{"formula": "second intermediate minimum on the reaction profile for Si–N scission by H2PO4⁻ in the water-solvated silicon nitride model cluster Si(OH)3-N(SiH3)2", "case": "3 further explicit waters, etchant at 1 mol/L, associative path; at this point: adduct", "xc": "ωB97M-V/SMD//B3LYP-D4", "Wiberg bond index of the Si–N bond to the leaving group": 0.33, "intrinsic atomic orbital (IAO) charge on the Si center [e]": 1.85, "net atomic charge of the leaving N from IAO population analysis [e]": -1.11}
{"formula": "third transition state in the aqueous cleavage of the Si-N bond of Si(OH)2-NH in the ring Si(OH)2NH(SiH2NH)2 (a cluster model of silicon nitride) by H3PO4", "case": "3 further explicit waters, etchant at 1 mol/L, associative path; at this point: Si-N breaks", "xc": "ωB97M-V/SMD//B3LYP-D4", "Wiberg bond index of the Si–N bond to the leaving group": 0.12, "intrinsic atomic orbital (IAO) charge on the Si center [e]": 1.89, "net atomic charge of the leaving N from IAO population analysis [e]": -1.00}
{"formula": "fourth transition state in the aqueous cleavage of the Si-N bond of SiF3-NHSiH3 (a cluster model of silicon nitride) by HF2⁻", "case": "3 further explicit waters, etchant at 1 mol/L, associative path; at this point: Si-N breaks and H transfer", "xc": "ωB97M-V/SMD//B3LYP-D4", "Wiberg bond index of the Si–N bond to the leaving group": 0.04, "intrinsic atomic orbital (IAO) charge on the Si center [e]": 2.04, "net atomic charge of the leaving N from IAO population analysis [e]": -1.02}
{"formula": "second intermediate in the aqueous cleavage of the Si-N bond of Si(OH)3-NH2 (a cluster model of silicon nitride) by acid hydrolysis with H3O⁺", "case": "3 further explicit waters, etchant at 1 mol/L, associative path; at this point: adduct", "xc": "ωB97M-V/SMD//B3LYP-D4", "Wiberg bond index of the Si–N bond to the leaving group": 0.42, "intrinsic atomic orbital (IAO) charge on the Si center [e]": 1.87, "net atomic charge of the leaving N from IAO population analysis [e]": -0.77}
{"formula": "second transition state in the aqueous cleavage of the Si-N bond of Si(NHSiH3)2F-NHSiH3 (a cluster model of silicon nitride) by HF2⁻ with NH4⁺", "case": "3 further explicit waters, etchant at 1 mol/L, its parts already together, associative path; at this point: 2 H transfers", "xc": "ωB97M-V/SMD//B3LYP-D4", "Wiberg bond index of the Si–N bond to the leaving group": 0.62, "intrinsic atomic orbital (IAO) charge on the Si center [e]": 1.82, "net atomic charge of the leaving N from IAO population analysis [e]": -1.11}
{"formula": "first intermediate in the wet etching of silicon nitride by H2PO4⁻(aq), modeled as Si-N bond breaking in the Si(NH2)3-NHSiH3 cluster", "case": "3 further explicit waters, etchant at 1 mol/L, associative path; at this point: adduct", "xc": "ωB97M-V/SMD//B3LYP-D4", "Wiberg bond index of the Si–N bond to the leaving group": 0.75, "intrinsic atomic orbital (IAO) charge on the Si center [e]": 1.71, "net atomic charge of the leaving N from IAO population analysis [e]": -1.18, "Si-O Wiberg bond order (new bond)": 0.52}
{"formula": "fourth transition state in the aqueous cleavage of the Si-N bond of Si(OSiH3)2(NH2)-NHSiH3 (a cluster model of silicon oxynitride) by HF", "case": "3 further explicit waters, etchant at 1 mol/L, associative path; at this point: Si-N breaks", "xc": "ωB97M-V/SMD//B3LYP-D4", "Wiberg bond index of the Si–N bond to the leaving group": 0.12, "intrinsic atomic orbital (IAO) charge on the Si center [e]": 1.86, "net atomic charge of the leaving N from IAO population analysis [e]": -0.98}
{"formula": "transition state 2 for aqueous-phase rupture of the Si–N bond by H₂O with H3PO4 assistance in a Si(NHSiH3)F2-NHSiH3 cluster representing silicon nitride", "case": "3 further explicit waters, etchant at 1 mol/L, associative path; at this point: 2 H transfers", "xc": "ωB97M-V/SMD//B3LYP-D4", "Wiberg bond index of the Si–N bond to the leaving group": 0.76, "intrinsic atomic orbital (IAO) charge on the Si center [e]": 1.88, "net atomic charge of the leaving N from IAO population analysis [e]": -1.17}
{"formula": "intermediate in the aqueous cleavage of the Si-N bond of Si(NHSiH3)2(OH)-NHSiH3 (a cluster model of silicon nitride) by F⁻ with NH4⁺", "case": "3 further explicit waters, etchant at 1 mol/L, its parts already together, associative path; at this point: adduct", "xc": "ωB97M-V/SMD//B3LYP-D4", "Wiberg bond index of the Si–N bond to the leaving group": 0.41, "intrinsic atomic orbital (IAO) charge on the Si center [e]": 1.78, "net atomic charge of the leaving N from IAO population analysis [e]": -0.95, "Si-F Wiberg bond order (new bond)": 0.45}
{"formula": "second intermediate in the aqueous cleavage of the Si-N bond of Si(NHSiH3)2(OH)-NHSiH3 (a cluster model of silicon nitride) by OH⁻ with N(CH3)4⁺", "case": "3 further explicit waters, etchant at 1 mol/L, its parts already together, associative path; at this point: adduct", "xc": "ωB97M-V/SMD//B3LYP-D4", "Wiberg bond index of the Si–N bond to the leaving group": 0.40, "intrinsic atomic orbital (IAO) charge on the Si center [e]": 1.74, "net atomic charge of the leaving N from IAO population analysis [e]": -0.95}
{"formula": "first transition state in the aqueous cleavage of the Si-N bond of Si(OH)3-NHSiH3 (a cluster model of silicon nitride) by two HF", "case": "3 further explicit waters, etchant at 1 mol/L, its parts already together, associative path; at this point: Si-F forms and H transfer", "xc": "ωB97M-V/SMD//B3LYP-D4", "Wiberg bond index of the Si–N bond to the leaving group": 0.50, "intrinsic atomic orbital (IAO) charge on the Si center [e]": 1.89, "net atomic charge of the leaving N from IAO population analysis [e]": -0.94, "Wiberg index of the developing Si···F bond": 0.17}
{"formula": "second intermediate in the aqueous cleavage of the Si-N bond of Si(OSiH3)2(NH2)-NHSiH3 (a cluster model of silicon oxynitride) by OH⁻", "case": "3 further explicit waters, etchant at 1 mol/L, associative path; at this point: adduct", "xc": "ωB97M-V/SMD//B3LYP-D4", "Wiberg bond index of the Si–N bond to the leaving group": 0.34, "intrinsic atomic orbital (IAO) charge on the Si center [e]": 1.79, "net atomic charge of the leaving N from IAO population analysis [e]": -0.96}